crystal; symmetry; case; method; result
orthorhombic Lu2ZrO5; Cmcm; neutral vacant oxygen site, oxygen-rich environment; hybrid DFT (HSE06); formation energy 6.52 eV
monoclinic Sc31SbO32(O2)16; Cm; -; hybrid DFT (HSE06); computed band gap 3.63 eV
Cu2InAlSeS3; P1; -; the study of doping limits (r2SCAN, against HSE06's band edges); "n-type doping limit below the conduction-band bottom 0.44 eV; p-type doping limit above the valence-band top -0.13 eV; higher doping limit 0.44 eV"
C2SO4F4; P21/c; -; r2SCAN+rVV10; "density 2.32 g/cm³; energy above competing phases 191 meV/atom; cohesive energy 4.48 eV/atom"
monoclinic NpTi2O6; C2/m; -; DFT (r2SCAN); "density 6.39 g/cm³; energy above competing phases -14 meV/atom; cohesive energy 6.88 eV/atom"
rhombohedral CsBiTe2 (10-14); R-3m; -; r2SCAN+rVV10; ionization energy 4.46 eV
tetragonal Th2Tl (101); I4/mcm; -; DFT (r2SCAN); surface energy 1.11 J/m2
Ca4FeO6; R-3c; -; DFT (r2SCAN); formation energy -2.73 eV/atom